Calculated properties

Crystal; Symmetry; Method; Computed energy difference ΔE (absorption onset minus band gap) [eV]; E_onset (direct absorption, α = 10/μm) [eV]; Coefficient of direct absorption for 589 nm light [per μm]; Ideal solar conversion efficiency of a 0.5 micron thick PV cell without phonon-assisted absorption [%]
Ag3InGa8Se14; Cm; r2SCAN+rVV10 shifted to the HSE06 gap; 0.14; 2.96; 0.00; 9.3
copper platinum chloride CuPtCl4; C2/c, no. 15; r2SCAN+rVV10 shifted to the HSE06 gap; 0.03; 1.77; 19; 28.8
thallium yttrium uranium selenide Tl3Y2USe6; C2/m, no. 12; r2SCAN+rVV10 shifted to the HSE06 gap; 0.01; 1.74; 8.4; 29.5
Cu1 I1 Se3; R-3m, no. 166; r2SCAN+rVV10 shifted to the HSE06 gap; 0.35; 2.66; 0.00; 13.7
cesium mercury osmium fluoride Cs2HgOsF6; C2/m, no. 12; r2SCAN shifted to the HSE06 gap; 2.06; 4.44; 0.00; 1.3
Ce2 Mg1 N2 Se2; C2/m, no. 12; r2SCAN shifted to the HSE06 gap; 0.17; 2.20; 7.2; 24.8
manganese chromium oxide Mn7CrO16; P2/m, no. 10; r2SCAN+U shifted to the HSE06 gap; 0.12; 2.77; 0.00; 14.7
CsOsCl6; R-3m; r2SCAN+rVV10 shifted to the HSE06 gap; 0.00; 2.35; 0.00; 16.6